Simulation summary

We ran harmonic transition-state theory on r2SCAN+rVV10//rev-vdW-DF2 on the reaction SiN(CH3)2* → N(CH3)2* + Si* on Si-terminated HfSi(210) (axes b < c < a) (remark: the same calculation in rev-vdW-DF2 missed its lab check on barriers) and found that its log10 of the rate constant of the forward reaction in s⁻¹ at 200 °C is 4.1, its log10 of the rate constant of the forward reaction in s⁻¹ at 300 °C is 5.8, its log10 of the rate constant of the forward reaction in s⁻¹ at 400 °C is 7.0 and its log10 of the reverse rate coefficient in s⁻¹ per surface site at 300 °C, for unit coverages of the reacting species is 6.8.
We ran r2SCAN-D4//ωB97X-D3(BJ) on GeCl2(NH2) → GeCl2 + NH2 (gas phase) (remark: not checked against measurements) and found that its bond strength (BDE, 0 K) is 1.67 eV.
When Al(N(CH3)2)(EtCp) adsorbed on Al/Ir-terminated IrAl(110) is calculated with r2SCAN+rVV10//rev-vdW-DF2 (remark: the same calculation in rev-vdW-DF2 missed its lab check), the formation energy (reference phases: Al(s), CH4(g), NH3(g), H2(g)) is 6.01 eV.
We ran optB88-vdW//rev-vdW-DF2 on *CHCHO → *C2H2 + *O over Ni(111) (remark: not checked against measurements) and found that its reaction energy with each species adsorbed separately is -0.66 eV.
When a C atom (in a molecule with no bond to the surface; bonded to 2 H, N and C; one of 4 alike) of intact adsorbed SiH2(NEt2)2 on amorphous SiO2 with a surface OH density of 4.1 nm⁻² (0.69 nm⁻² coverage) is calculated with HSE06 ΔSCF on r2SCAN+rVV10 geometries (remark: its lab check passed, but had no case like this; one small patch, and a learned potential made the glass; the surface is metastable, as it has a lower form), the C 1s XPS peak position on a binding-energy scale zeroed at the adsorbate-free surface's vacuum level and calibrated with one measured line is 291.04 eV.
We ran rev-vdW-DF2 on the reaction CH3CH2CHC* → CH3CHCHC* + H* on Al/Ni-terminated NiAl(110) and found that its C-H bond length in the transition state (breaking bond) is 1.51 Å, its ν_imag of the transition state (magnitude, slab frozen) is 983 cm⁻¹, its transition-state net Bader charge of the adsorbate is -1.27 e and its ΔE_ZPE‡ for the forward reaction is -0.15 eV.
We ran r2SCAN+rVV10 on the etch step (*Ge)2SiCl2 + HCl(g) → (*Ge)SiCl3 + *GeH (HCl breaking the Si-Ge back bond; once the site has reacted with 1 Cl2; Ge in place of two of the site's Si neighbours) on Si(100)-(2×1):Cl with one Cl on each dimer atom (1.18 nm² slab cell) (remark: includes the strain of a crowded layer) and found that its silicon-chlorine distance in the transition-state geometry, for the bond that forms is 2.26 Å, its germanium-hydrogen distance in the transition-state geometry, for the bond that forms is 1.75 Å, its chlorine-hydrogen distance in the transition-state geometry, for the bond that breaks is 1.50 Å, its silicon-germanium distance in the transition-state geometry, for the bond that breaks is 2.80 Å and its lower bound for the TS imaginary mode (magnitude) is 580 cm⁻¹.
When interstitial Li at the In core of the Lomer edge dislocation in InP (F-43m) (Burgers vector 1/2⟨110⟩, line along ⟨110⟩, glide plane (001), core structure: 5/7 ring, one defect per 16.7 Å of line) is calculated with dielectric-dependent r2SCAN hybrid on r2SCAN geometries (remark: the same calculation in r2SCAN missed its lab check in Si; includes the potential of a charged line, which depends on the cell; the crystal between the cell's cores is strongly sheared), the defect–dislocation binding energy for q = +1, positive for attraction is 0.49 eV.
We ran r2SCAN with semicore states on an O atom (bonded to 2 In and 1 Zn at 1.90 to 2.15 Å) in non-crystalline In–Ga–Zn oxide with [In]:[Ga]:[Zn] = 3:1:1 (defect-free, melt-quenched sample 4) (remark: such values missed their lab check; a learned potential made the glass) and found that its ¹⁷O quadrupole coupling constant (C_Q) is 4.79 MHz.
When the reaction chain-C6* → CCCC* + C2* on Rh(211) (chain-C6: a chain of bare carbon atoms) is calculated with rev-vdW-DF2 (remark: this method missed its lab check), the E_a from the adsorbed reactant is 0.94 eV.
We ran r2SCAN+rVV10 on the reaction HfCp(NMe2)3 → C11H22HfN3* + H* (by C-H scission; HfCp(NMe2)3 = (cyclopentadienyl)tris(dimethylamido)hafnium) at a full inhibitor layer of iodoethane (bound by EtI → C2H4* + I* + ½ H2; 2.5 per nm²), less one molecule per cell, on Ru (0001), bare (in-plane cell area 1.57 nm²) and found that its d_TS(C–H), reacting atoms is 1.45 Å, its d_TS(H–Ru), reacting atoms is 1.68 Å and its d_TS(C–Ru), reacting atoms is 2.48 Å.
We ran PBEsol + Boltzmann transport with a constant relaxation time on Zr6PtSb2 (P-62m) (cell and coordinates from the r²SCAN meta-GGA) (remark: the same calculation in r2SCAN missed its lab check on Hall coefficients for a constant mean free path; so anisotropic that a polycrystal's value can lie far from the mean) and found that its weak-field ordinary Hall coefficient at 295 K with the magnetic field along the a axis is -0.376 ×10⁻¹⁰ m³/C, its low-field ordinary Hall coefficient R_H at 295 K for B ∥ c is 15.3 ×10⁻¹⁰ m³/C and its ordinary Hall coefficient R_0 in the weak-field limit at 295 K, averaged over directions (negative for electron-like carriers) is 4.83 ×10⁻¹⁰ m³/C.
When CH3N adsorbed on Mo/Si-terminated tetragonal MoSi2(110) is calculated with rev-vdW-DF2, the q_Bader(ads) is -1.36 e, the change in work function due to adsorption of one adsorbate per 1.25 nm² is -0.31 eV and the top harmonic vibrational frequency of the adsorbed species is 2992 cm⁻¹.
When dissociation of adsorbed CH3C(CH2)(CH3)N into CH3C(CH2)CH3* and N* on Si-terminated Mo3Si(110) is calculated with rev-vdW-DF2, the C-N bond length in the transition state (breaking bond) is 2.60 Å, the ν_imag of the transition state (magnitude, slab frozen) is 32 cm⁻¹, the transition-state net Bader charge of the adsorbate is -1.57 e and the ΔE_ZPE‡ for the forward reaction is -0.08 eV.
When gaseous CrI⁻ (septet, anion of: chromium monoiodide) is calculated with ωB97M-V//ωB97X-D3(BJ) (remark: the quintet is spin-contaminated, so the true gap may differ much; a ground state's spin is unsure), the electronic energy at spin multiplicity 5 referenced to multiplicity 7 is 0.14 eV.
We ran HSE06//r2SCAN+rVV10 on initially clean beta-Si3N4(10-10) with 3 O substituted for 2 N at each of 6.0 × 10¹⁴ sites/cm² (1.32 nm² slab cell) (remark: the slab may be too thin) and found that its change in the vacuum level from the unmodified surface, with potentials aligned deep in the slab is -0.59 eV.
We ran transition-state theory with Eckart tunneling on ωB97M-V//ωB97X-D3(BJ) on the gas-phase reaction SiCl(CH3)3 + Si(OH)3(Si(OH)3) → Si(CH3)3(Si(OH)3) + SiCl(OH)3 (second reactant: a molecular model of an oxygen vacancy, which is an Si-Si bond; surface modeled: silica) (remark: not checked against measurements; another of the model's groups binds in the highest saddle, which may lie too low) and found that its base-10 logarithm of the high-pressure-limit probability of reaction per collision at 100 °C is -37.0, its base-10 logarithm of the high-pressure-limit probability of reaction per collision at 200 °C is -30.8, its base-10 logarithm of the high-pressure-limit probability of reaction per collision at 300 °C is -26.8 and its base-10 logarithm of the high-pressure-limit probability of reaction per collision at 400 °C is -23.9.
We ran DFT (r2SCAN) on the S–Sr complex (S_O–Sr_Hf) in monoclinic HfO2 (charge +4, at a 3-fold site of O, C1 symmetry, local vibrational mode: the 3rd highest of 3, mainly a stretch of O-S) (remark: its lab check passed, but had no case like this; may lie within the host's longitudinal optical band) and found that its harmonic frequency is 869 cm⁻¹, its harmonic vibrational wavenumber after ³²S → ³⁴S isotopic substitution at the S atom of the defect is 861 cm⁻¹ and its harmonic vibrational frequency with ¹⁸O substituted for ¹⁶O at an O site 1.56 Å from the defect S atom is 843 cm⁻¹.
We ran ωB97M-V/SMD//B3LYP-D4 on the aqueous oxidation of the Ge-Ge bond of Ge(OH)3-GeH3 (a cluster model of germanium) by peracetic acid (3 further explicit waters, etchant at 1 mol/L, multistep oxidation) (remark: this method missed its lab check) and found that its electronic energy change on forming the reactant complex from the isolated reactants is -46.6 kJ mol⁻¹, its electronic energy of the Ge–O bond-forming first transition state with respect to the separated reactants is 9.0 kJ mol⁻¹, its ΔE_elec of the intermediate (adduct) vs. separated reactants is -1.9 kJ mol⁻¹, its electronic energy of the second transition state relative to the separated reactants (Ge-O forms, Ge-Ge breaks and O-O breaks) is 50.1 kJ/mol and its electronic energy of the post-reactive complex measured from the reactants at infinite separation is -423.9 kJ mol⁻¹.
When a substitutional F impurity (F_C) in C (Fd-3m) (0 charge state, S = 3/2, near-C3v symmetry) is calculated with PBEsol on HSE06 geometries (remark: such values missed their lab check; a state with opposed spins is lower; not HSE06's ground state; not corrected for spin contamination), the spin-spin dipolar zero-field splitting parameter D is 1933 MHz and the unsigned ZFS E value (electron spin dipolar term only) is 0.00 MHz.
When Ti-doped monoclinic HfO2 (P21/c) with 12.5% of cation sites substituted (lattice-matched to the polar phase's (001) plane under -2% biaxial strain, own minimum-energy orientation, cation disorder from a single Hf28Ti4O64 SQS) is calculated with DFT-LDA (remark: not checked against measurements), the computed E_g (counting any defect levels) is 3.0 eV.
When wurtzite-structure Al0.75Sc0.25N containing 2.08 at.% magnesium and 2.08 at.% hafnium relative to total cations (fully relaxed, single Al34Sc12HfMgN48 SQS, single domain) is calculated with hybrid DFT (HSE06) (remark: not checked against measurements), the elastic stiffness constant C11 is 325 GPa, the elastic stiffness constant C12 is 146 GPa, the elastic stiffness constant C13 is 130 GPa, the elastic stiffness constant C33 is 239 GPa and the elastic stiffness constant C44 is 105 GPa.
When MoPt2 (Immm) (r2SCAN structure, axes a < b < c) is calculated with DFT (r2SCAN) (remark: the lattice has imaginary phonons at 295 K in one or more functionals), the Sharvin conductance per unit area through the (111) plane is 1.07 ×10¹⁵ S/m².
We ran PBEsol on rescaled r2SCAN geometries on a suspended (100)-oriented film, 1.2 nm in thickness, of Al (Fm-3m) (6 monolayers) and found that its density of states at the Fermi level is 0.415 states/(eV atom).